First-principles data

1. HfZr2TiO8 (C222): DFT (PBEsol) volume 13.4 A^3/atom
2. Ti2MnRh2CuGa2 (P-4m2), neutral Ga vacancy, 32 atoms per supercell: r2SCAN meta-GGA mean outward relaxation of the nearest neighbours around the defect -0.044 Å, maximum host-atom displacement 0.112 Å
3. Au4Cu (I4/mmm), neutral Au vacancy (next to 8 Au and 4 Cu), 25 atoms per supercell: r2SCAN+SOC electronic DOS in a window of about ±0.4 eV centered on the Fermi energy 0.273 states/eV per atom
4. CmCl3 (P63/m): BLYP+U computed E_g 4.34 eV